crystal; space group; theory; result
Pb5SSe3Te; I4mm; LAK; calculated minimum direct band gap 0.868 eV
ordered Ga₀.₇₅Al₀.₁₂₅In₀.₁₂₅As₀.₈₇₅Sb₀.₁₂₅; #8; LAK; directionally averaged hole effective mass (harmonic mean) 0.186 m_0